DFT results

crystal  space group  method  result
As28 Cs6 Li4 Mg1  Fd3̄m, cubic  HSE06  calculated bandgap energy 1.60 eV
Mo7 Si3  Pmc2₁, orthorhombic  r2SCAN  ΔEf -0.26 eV per atom
Ag1 S1 Sb1 Te1  C2/m, monoclinic  vdW-DF3-opt2  net magnetization 0.00 μ_B/atom
O1 S2 V2  I4/mmm, tetragonal  r2SCAN+D4  shear modulus μ 40 GPa; E-modulus 95 GPa